Computed values

Calculations on NbTaN2 (P-3m1) with MACE-MPA-0 (machine-learned potential) yield a V/N of 10.9 Å3/atom.
With SevenNet-0 (machine-learned potential), we obtain for Ni3Si5P (P3m1) a V/N of 13.4 Å3/atom.